## aqueous [RuF(OH)3(H2O)2]⁻, octahedral, doublet
ωB97M-V/SMD//B3LYP-D4 with no outer waters results
Wiberg bond order from Ru to F: 0.35
lowest Wiberg bond order from Ru to hydroxide: 0.48
highest Wiberg bond order from Ru to hydroxide: 0.64
lowest Wiberg bond order from Ru to water: 0.22
highest Wiberg bond order from Ru to water: 0.23